DFT results

* TaRh5Al4 (P4/mmm): r2SCAN C_abs/V of a small sphere in water (400–700 nm) 17 μm²/μm³, C_abs/V of a small sphere in water (700–1350 nm) 4.9 μm²/μm³
* Sc2Ni3IrSi4 (No. 115): r2SCAN C_abs/V of a small sphere in water (400–700 nm) 15 μm²/μm³, C_abs/V of a small sphere in water (700–1350 nm) 6.5 μm²/μm³
* BaAg2BiS4 (No. 121): r2SCAN+rVV10 C_abs/V of a small sphere in water (400–700 nm) 8.7 μm²/μm³, C_abs/V of a small sphere in water (700–1350 nm) 7.4 μm²/μm³
* Sr2Ca3Mg (No. 65): r2SCAN C_abs/V of a small sphere in water (400–700 nm) 71 μm²/μm³, C_abs/V of a small sphere in water (700–1350 nm) 6.1 μm²/μm³
* La6AgSe5 (No. 12): r2SCAN+rVV10 C_abs/V of a small sphere in water (400–700 nm) 29 μm²/μm³, C_abs/V of a small sphere in water (700–1350 nm) 10 μm²/μm³
* Ni2PtSb (No. 123): r2SCAN C_abs/V of a small sphere in water (400–700 nm) 15 μm²/μm³, C_abs/V of a small sphere in water (700–1350 nm) 3.2 μm²/μm³
* LaZn2Sb2 (Cmcm): r2SCAN C_abs/V of a small sphere in water (400–700 nm) 11 μm²/μm³, C_abs/V of a small sphere in water (700–1350 nm) 4.7 μm²/μm³
* TlCu2Te2 (No. 139): r2SCAN C_abs/V of a small sphere in water (400–700 nm) 6.8 μm²/μm³, C_abs/V of a small sphere in water (700–1350 nm) 13 μm²/μm³
* Sr4Zn2Ga (No. 166): r2SCAN C_abs/V of a small sphere in water (400–700 nm) 43 μm²/μm³, C_abs/V of a small sphere in water (700–1350 nm) 5.6 μm²/μm³
* TaAu3 (Pmmn): r2SCAN C_abs/V of a small sphere in water (400–700 nm) 14 μm²/μm³, C_abs/V of a small sphere in water (700–1350 nm) 4.4 μm²/μm³
* Zn3Cr3O8 (No. 166): r2SCAN+U C_abs/V of a small sphere in water (400–700 nm) 1.4 μm²/μm³, C_abs/V of a small sphere in water (700–1350 nm) 3.2 μm²/μm³
* Pd2TiAl (No. 123): r2SCAN C_abs/V of a small sphere in water (400–700 nm) 19 μm²/μm³, C_abs/V of a small sphere in water (700–1350 nm) 6.5 μm²/μm³
* Ba4PtAu2 (No. 12): r2SCAN C_abs/V of a small sphere in water (400–700 nm) 34 μm²/μm³, C_abs/V of a small sphere in water (700–1350 nm) 9.6 μm²/μm³
* PdPtAgAu (No. 160): r2SCAN C_abs/V of a small sphere in water (400–700 nm) 20 μm²/μm³, C_abs/V of a small sphere in water (700–1350 nm) 3.4 μm²/μm³
* YPd2Zn (No. 59): r2SCAN C_abs/V of a small sphere in water (400–700 nm) 23 μm²/μm³, C_abs/V of a small sphere in water (700–1350 nm) 5.3 μm²/μm³
* MgOs3B4 (No. 63): r2SCAN C_abs/V of a small sphere in water (400–700 nm) 8.2 μm²/μm³, C_abs/V of a small sphere in water (700–1350 nm) 5.9 μm²/μm³
* CaLa2Cu2Al7 (No. 166): r2SCAN C_abs/V of a small sphere in water (400–700 nm) 12 μm²/μm³, C_abs/V of a small sphere in water (700–1350 nm) 3.8 μm²/μm³
* AgAl (No. 59): r2SCAN C_abs/V of a small sphere in water (400–700 nm) 11 μm²/μm³, C_abs/V of a small sphere in water (700–1350 nm) 2.9 μm²/μm³
* Y3MgIn4Te8 (No. 166): r2SCAN+rVV10 C_abs/V of a small sphere in water (400–700 nm) 4.7 μm²/μm³, C_abs/V of a small sphere in water (700–1350 nm) 1.8 μm²/μm³
* BaMg2Si2 (No. 11): r2SCAN C_abs/V of a small sphere in water (400–700 nm) 9.2 μm²/μm³, C_abs/V of a small sphere in water (700–1350 nm) 4.1 μm²/μm³
* Ca2LaNi4Al2 (C2/m): r2SCAN C_abs/V of a small sphere in water (400–700 nm) 21 μm²/μm³, C_abs/V of a small sphere in water (700–1350 nm) 6.0 μm²/μm³
* CaMgInSn (No. 47): r2SCAN C_abs/V of a small sphere in water (400–700 nm) 15 μm²/μm³, C_abs/V of a small sphere in water (700–1350 nm) 3.3 μm²/μm³
* ZrTi2Ge (No. 63): r2SCAN C_abs/V of a small sphere in water (400–700 nm) 14 μm²/μm³, C_abs/V of a small sphere in water (700–1350 nm) 4.6 μm²/μm³
* Pd6Cu3Ag2 (No. 166): r2SCAN C_abs/V of a small sphere in water (400–700 nm) 20 μm²/μm³, C_abs/V of a small sphere in water (700–1350 nm) 4.5 μm²/μm³